{"compound": "rhombohedral Ga₄NPSb₂", "space_group": "R3m", "method": "revTPSS", "remark": "doubtful: it includes the strain energy of another functional's geometry", "energy of formation [eV per atom]": 0.1}
{"compound": "Cu4Zr2Te5S", "space_group": "Cm", "system": "+1.5% biaxial strain in the (001) plane", "method": "PET-OMAD-S (machine-learned potential)", "volume [Å³ per atom]": 24}
{"compound": "Ca2SeF2", "space_group": "P-3m1", "method": "DFT-LDA", "mean electron mass [electron masses]": 0.57}
{"compound": "monoclinic ordered Ta₀.₅Nb₀.₅SiP", "space_group": "Pm", "method": "HISS", "remark": "doubtful: the cell's symmetry or starting geometry may have kept it from a lower structure", "volume [Å³ per atom]": 16}